Computed values

Formula	System	Theory	Remark	Apparent activation energy relative to the separated reactants [eV]	E_a from the adsorbed state [eV]	Transition-state destabilization by the inhibitor (positive if raised), inhibited minus uninhibited surface at their respective best sites [eV]
a-HfO2 with an OH site density of 6.7 sites/nm²	reaction O-H* + Hf(NMe2)4 → O-Hf(NMe2)3* + HNMe2 (Hf(NMe2)4 = tetrakis(dimethylamido)hafnium) at a full inhibitor layer of butanoic acid (bound by nPrCOOH + OH* → C4H7O2* + H2O; 5.0 per nm²), cell footprint 1.19 nm²	r2SCAN+rVV10	not checked against measurements; from a constrained structure, not a true saddle; one patch of a glass that a learned potential made	4.87	5.57	6.93